First-principles data

With PBEsol, we obtain for La$_{4}$SnPTe$_{2}$ (No. 10) a Debye temperature from elastic constants of 237.8 K.